First-principles data

HSE06-D3(BJ)//r²SCAN+rVV10 gives bis(tert-butylimido)bis(dimethylamido)molybdenum adsorbed on a full inhibitor layer of acetic acid (bound by AcOH + OH* → C2H3O2* + H2O; 3.4 per nm²) on amorphous SiO2 with 4.1 OH/nm² (lateral cell area: 1.45 nm²) (remark: not checked against measurements; one patch of a glass that a learned potential made; the slab has a lower form) a molecular ΔE_ads (negative for binding) of -0.93 eV.